{"compound": "tetragonal Lu2Sc2Os", "space_group": "No. 139", "method": "DFT-PBEsol", "net magnetic moment [μB/atom]": 0.00}
{"compound": "trigonal CaMg2Cl6", "space_group": "No. 162", "method": "DFT (r2SCAN)", "volume [Å³/atom]": 23.6}
{"compound": "orthorhombic cesium tetrabromozincate", "space_group": "No. 62", "method": "r2SCAN+rVV10", "lowest optical vibration at Γ [cm⁻¹]": 17, "highest vibration at Γ, with the longitudinal shift [cm⁻¹]": 235}
{"compound": "trigonal PdPt2S6", "space_group": "No. 156", "method": "r2SCAN+rVV10, from the elastic constants", "longitudinal sound speed of a polycrystal [km/s]": 3.63, "shear sound speed of a polycrystal [km/s]": 2.10, "Debye temperature from the elastic constants [K]": 232}
{"compound": "monoclinic copper germanium sulfide", "method": "r2SCAN+rVV10", "volume [Å³/atom]": 18.1}
{"compound": "CaGe3HCl5", "space_group": "P3m1", "method": "DFT (r2SCAN)", "density-of-states mass of the electrons [mₑ]": 0.29, "electron mass in the lightest direction [mₑ]": 0.07, "electrons' distance to the next band at their edge [eV]": 0.12, "density-of-states mass of the holes [mₑ]": 1.29, "hole mass in the lightest direction [mₑ]": 0.32, "holes' distance to the next band at their edge [eV]": 0.00}
{"compound": "trigonal Pt2InSe3", "space_group": "No. 164", "method": "r2SCAN+rVV10", "density [g/cm³]": 9.73, "energy above competing phases [meV/atom]": 8, "cohesive energy [eV/atom]": 4.34, "states at Fermi level [per eV per atom]": 0.26}
{"compound": "orthorhombic TaPt2", "space_group": "No. 71", "method": "DFT-PBEsol", "logarithmic mean energy of the phonons that couple [meV]": 13.7, "London penetration depth without defects [nm]": 38, "coherence length without defects [nm]": 2598, "product of λ and the phonons' mean square energy [meV²]": 91}
{"compound": "Lu2Hf2TaAg3", "space_group": "P4/mmm", "method": "anisotropic Eliashberg theory in PBEsol", "superconducting temperature by anisotropic Eliashberg theory [K]": 2.2}
{"compound": "Ba2AlSbO6", "space_group": "Fm-3m", "method": "DFT (r2SCAN)", "density [g/cm³]": 6.81, "energy above competing phases [meV/atom]": 14, "cohesive energy [eV/atom]": 5.43}
{"compound": "monoclinic CuSi2P3", "space_group": "No. 9", "method": "hybrid DFT (HSE06)", "volume [Å³/atom]": 17.9}
{"compound": "cubic Sc3ZnC", "space_group": "No. 221", "system": "wavelength: 633, thickness: 10", "method": "DFT (r2SCAN)", "chroma C*": 12, "share of sunlight that a flat surface absorbs [%]": 56, "transmittance of daylight through a film 10 nm thick [%]": 27, "width of the hyperbolic range of photon energy [eV]": 0.00, "contrast of the reflectance between polarisations at 633 nm [points]": 0, "mean absorption of a small sphere in water from 400 to 700 nm [μm² per μm³]": 11.7}